DD-r2SCANH gives Cu substituting for Zn in ZnSiN2 (I-42d) (1 in 10) a calculated energy separation between the highest filled and lowest empty states of 3.203 eV, a total spin moment m_s of the cell of 1 μ_B and a max. atomic spin moment m_s of 0.683 μ_B.